Simulation summary

| crystal | space group | case | functional | remark | result |
|---|---|---|---|---|---|
| magnesium cadmium telluride (MgCd3Te4) | Amm2 | As replacing Te (As_Te) (next to 2 Cd and 2 Mg), 1 in 16 | r2SCAN | - | a-axis lattice constant 4.596 Å; b-axis lattice constant 9.220 Å; c 12.97 Å; average of the 4 shortest interatomic distances from the doping site 2.575 Å; relative change in volume per atom -1.502 % |
| barium gold arsenide (BaAu4As2) | C2/m | (100) surface, 4.0 Å film | PBEsol | - | work function 4.26 eV |
| Hf8C3N2 | C2/m | neutral C vacancy (V_C) (site 2 of 2), 26-atom cell, from the pure elements | HSE06 | doubtful: it includes the strain energy of another functional's geometry | energy of formation 3.42 eV |
| BaAg3Sb2 | C2/m | (110) surface, 4.4 Å film | HSE06 | - | calculated bandgap energy 0.32 eV |
| Sc3Ru2IrAl3 | P-62m | (10-10) surface, 17.6 Å film | HSE06 | - | near-Fermi-level density of states (DOS, window half-width ≈ 0.2 eV) 0.427 states/eV per atom |
| Sb3AsTe3 | Pm | - | rev-vdW-DF2 | - | near-Fermi-level density of states (DOS, window half-width ≈ 0.4 eV) 0.188 states/eV per atom; energy of mixing ΔE_mix (reference states: Sb4Te3 and As4Te3, both in space group R-3m) 4.011 meV per atom |
| Sr2NiCu | P63/mmc | (10-10) surface, 7.2 Å film | r2SCAN | - | average nearest-neighbour interatomic distance 2.665 Å; film thickness measured between the outermost atomic centers 6.003 Å; closest atom–atom distance 2.328 Å |
| thallium indium iodide (Tl4InI5) | Immm | - | PBEsol | - | bulk elastic modulus 18 GPa |
| titanium iron phosphide (TiFeP) | P-62m | - | PBEsol+DMFT | - | max. long-lived d moment (PM state) 0.398 μB; largest unscreened (instantaneous) d-shell local moment 1.739 μB; quasiparticle mass enhancement factor m*/m_b 1.391 |
| zirconium germanide (Zr5Ge4) | P63/mcm | Nb replacing Zr (Nb_Zr) (8-fold site), 1 in 20 | HSE06 | - | near-Fermi-level density of states (DOS, window half-width ≈ 0.4 eV) 0.352 states/eV per atom |
| Sc2V2O7 | C2/m | (010) surface, 13.3 Å film | LDA | - | maximum local spin moment 1.054 μB |
| Rh-In compound Rh5In6 | Immm | Pb replacing In (Pb_In) (12-fold site), 8.33% Pb | r2SCAN | - | near-Fermi-level density of states (DOS, window half-width ≈ 0.4 eV) 0.418 states/eV per atom |
| CdGePAs(010) | Cc | 8.2 Å film | LDA | doubtful: it includes the strain energy of another functional's geometry | surface energy σ 0.74 J m-2 |
| silver cadmium gallium selenide (AgCd2GaSe4) | Pm | Si replacing Ga (Si_Ga), 1 in 4 | HSE06 | doubtful: it includes the strain energy of another functional's geometry | substitution energy E_sub 1.58 eV |
| lanthanum iridium palladium telluride (La4IrPdTe2) | P2/m | neutral Ir vacancy (V_Ir), 32-atom cell | PBEsol | - | near-Fermi-level density of states (DOS, window half-width ≈ 0.4 eV) 0.714 states/eV per atom |
| Pt2CuIn4 | R-3m | - | optB88-vdW | - | near-Fermi-level density of states (DOS, window half-width ≈ 0.4 eV) 0.439 states/eV per atom |
| Ca2BiSbO7 | Imma | - | TPSSh | doubtful: it includes the strain energy of another functional's geometry | energy of mixing ΔE_mix (reference states: Ca2Bi2O7 and Ca2Sb2O7, both in space group Imma) 21.29 meV per atom |
| LiRaAgAs2 | I-4m2 | - | HISS | - | near-Fermi-level density of states (DOS, window half-width ≈ 0.2 eV) 0.027 states/eV per atom |
| titanium niobium nitride (Ti2Nb4N3) | Cm | Sb replacing Nb (Sb_Nb) (site 3 of 3), 1 in 12 | r2SCAN | - | a-axis lattice constant 5.319 Å; b-axis lattice constant 9.141 Å; c 4.894 Å; average of the 3 shortest interatomic distances from the doping site 2.472 Å; relative change in volume per atom 1.480 % |
| Cu2AgIn2Sn | P-4m2 | - | PBEsol | - | near-Fermi-level density of states (DOS, window half-width ≈ 0.4 eV) 0.341 states/eV per atom |
| BeCdSi2P4 | I-4 | - | HSE06 | doubtful | electron effective mass m* 0.33 m_e |
| CaPtF6 | R-3 | Mg substituting for Ca, 1 in 4 | r2SCAN | - | a-axis lattice constant 5.144 Å; c 14.60 Å; average of the 6 shortest interatomic distances from the doping site 2.044 Å; relative change in volume per atom -4.724 % |
| cobalt tin fluoride (CoSnF6) | R-3 | Mn replacing Co (Mn_Co), 1 in 4 | r2SCAN+rVV10 | - | total spin moment m_s of the cell 14 μB; maximum local spin moment 4.411 μB |
| Co-Zn-Ga compound Co4ZnGa3 | R-3m | (11-20) surface, 4.0 Å film | r2SCAN | doubtful: the cells may be in different spin or electronic states, so their differences needn't come from the stated change | near-Fermi-level density of states (DOS, window half-width ≈ 0.2 eV) 0.581 states/eV per atom |
| massicot (lead(II) oxide) | - | Ir replacing Pb (Ir_Pb), 1 in 16 | DD-RSH-CAM | - | total spin moment m_s of the cell 1 μB; maximum local spin moment 0.792 μB |
| barium titanium molybdenum oxide (Ba3Ti2MoO9) | P-3m1 | neutral O vacancy (V_O) (next to 1 Mo and 1 Ti), 30-atom cell, from the pure elements | r2SCAN | - | energy of formation 6.06 eV |
| Nb-Ru-Al compound NbRu3Al2 | P4/mmm | neutral Nb vacancy (V_Nb), 24-atom cell | r2SCAN+SOC | doubtful | near-Fermi-level density of states (DOS, window half-width ≈ 0.4 eV) 0.693 states/eV per atom |
| diplatinum silicide (Pt2Si) | P31m | Nb replacing Pt (Nb_Pt) (11-fold site), 1 in 18 | PBEsol | - | a-axis lattice constant 6.470 Å; c 3.643 Å; average of the 11 shortest interatomic distances from the doping site 2.860 Å; relative change in volume per atom 1.072 % |
| Ir-Co-Ni-Al compound IrCoNi2Al4 | I4mm | (100) surface, 4.0 Å film | HSE06 | - | calculated bandgap energy 0.00 eV |
| Cu3Au5In | Cm | - | PBEsol | - | near-Fermi-level density of states (DOS, window half-width ≈ 0.4 eV) 0.296 states/eV per atom |
| francium scandium selenide (FrScSe2) | P63/mmc | - | PET-MAD-S 1.6 (machine-learned potential) | - | arithmetic mean of the Voigt and Reuss shear moduli 22.59 GPa; Hill Young's modulus E_H 56.94 GPa; elastic constant C11 71.49 GPa; elastic constant C12 22.89 GPa; elastic constant C13 20.50 GPa; elastic constant C33 86.40 GPa |
| Zr-W-Zn compound Zr4WZn3 | P4/mmm | (110) surface, 7.1 Å film | HSEsol | - | near-Fermi-level density of states (DOS, window half-width ≈ 0.2 eV) 0.835 states/eV per atom |